According to r2SCAN+D3(BJ)-ATM+SOC, the (110) surface plane of monoclinic K3BAs2 (space group C2/c) (t_film = 12.6 Å) has an electron affinity (EA) of 1.35 eV.

At the HSE06 level, the (11-20) surface of SrRhO6I (space group P312) (10.4 Å film) shows an electron affinity (EA) of 4.25 eV.

According to PBEsol, a two-dimensional structure of TiZr2HfS8 has an electron affinity (EA) of 5.58 eV.

According to PBEsol, the (100) surface plane of tetragonal Al2BaTe4 (space group P4/nbm) (t_film = 8.4 Å) has an electron affinity (EA) of 3.43 eV.